Formula  Space group  Theory  Mean Ge–neighbor distance (3 nearest neighbors) [Å]  Mean Si–neighbor distance (3 nearest neighbors) [Å]
Sr4Si3GeF4  Pm, monoclinic  HSE06  2.513  2.478